Calculated properties

Calculations on Ir migration by the vacancy mechanism in V2N (P-31m) (on V's site, paired with a vacancy of V) with DFT (r2SCAN) yield a Bader charge of Ir (in the lowest state) of -0.48 e, a magnetic moment of Ir (in the lowest state) of 0 μB, a relaxation volume (in the lowest state) of -0.8 Å³ and a shortest Ir-N distance (in the lowest state) of 2.05 Å.

With r2SCAN on r2SCAN+rVV10 geometries, we obtain for a surface Ir atom (bonded to 9 Ir, and to C of the adsorbate; 0.2 Å above the adsorbate-free surface's top heavy atom; one of 3 alike) beside intact adsorbed Co(CO)3(NO) on clean (111) surface of iridium (coverage 0.98 per nm²) (remark: at best metastable, as a reacted form is lower) a Bader charge of Ir (ground state) of 0.01 e and a Bader charge of Ir (with the core hole, counting its charge) of -0.14 e.

With DFT (r2SCAN), we obtain for an extra Ir atom in amorphous ZrSiO4 (charge +2, mean over cells' lowest sites) (remark: a learned potential made the glass) a Bader charge of Ir of 1.04 e and a net spin moment of 1 μB.

Calculations on vacancy-mediated Ir diffusion in tetragonal tungsten silicide (WSi2) (I4/mmm) (on W's site, paired with a vacancy of W) with DFT (r2SCAN) yield a Bader charge of Ir (in the lowest state) of -1.25 e, a magnetic moment of Ir (in the lowest state) of 0 μB, a relaxation volume (in the lowest state) of -3.6 Å³, a shortest Ir-Si distance (in the lowest state) of 2.60 Å and a shortest Ir-W distance (in the lowest state) of 3.15 Å.

With DFT (r2SCAN), we obtain for an extra Ir atom in amorphous Zr2Al2O7 (charge +3, mean over cells' lowest sites) (remark: a learned potential made the glass) a Bader charge of Ir of 1.31 e and a net spin moment of 0.0 μB.

Calculations on one Ir interstitial in phosphorus-doped silica glass with one P per eight Si (charge 0, mean over cells) with DFT (r2SCAN) (remark: the glass is a bond-switching model) yield a Bader charge of Ir (at the transition state of migration) of 0.06 e, a net spin moment (at the transition state of migration) of 1 μB, a distance from Ir to its nearest atom (at the transition state of migration) of 2.04 Å and a strain energy of the glass (at the transition state of migration) of 1.51 eV.

Calculations on vacancy-mediated Ir diffusion in hexagonal tantalum mononitride (TaN) (P-6m2) (on N's site, paired with a vacancy of N) with DFT (r2SCAN) yield a Bader charge of Ir (at the transition state) of -1.80 e, a magnetic moment of Ir (at the transition state) of 0 μB, a relaxation volume (at the transition state) of 20.0 Å³, a shortest Ir-N distance (at the transition state) of 2.25 Å and a shortest Ir-Ta distance (at the transition state) of 2.31 Å.

Calculations on an Ir interstitial in tetragonal AlN2Ti (I41/amd) (an ordered alloy) with DFT (r2SCAN) yield a Bader charge of Ir of -0.88 e, a magnetic moment of Ir of 0 μB, a relaxation volume of 28.7 Å³, a shortest Ir-N distance of 1.96 Å, a shortest Ir-Al distance of 2.18 Å and a shortest Ir-Ti distance of 2.39 Å.

With DFT (r2SCAN), we obtain for an extra Ir atom in amorphous SiO2 of ordinary density, built by bond switching (charge 0, mean over cells) (remark: the glass is a bond-switching model) a Bader charge of Ir (at the start of migration) of -0.16 e, a net spin moment (at the start of migration) of 1 μB, a distance from Ir to its nearest atom (at the start of migration) of 1.90 Å and a strain energy of the glass (at the start of migration) of 5.26 eV.

With DFT (r2SCAN), we obtain for substitutional Ir on the C site in tetragonal CNTi2 (I41/amd) (an ordered alloy) a Bader charge of Ir of -1.36 e, a magnetic moment of Ir of 0 μB, a relaxation volume of 15.0 Å³ and a shortest Ir-Ti distance of 2.33 Å.

Calculations on substitutional Ir on the Zr site in hexagonal zirconium boride (ZrB2) (P6/mmm) with DFT (r2SCAN) yield a Bader charge of Ir of -0.47 e, a magnetic moment of Ir of 0 μB, a relaxation volume of -0.8 Å³ and a shortest Ir-B distance of 2.24 Å.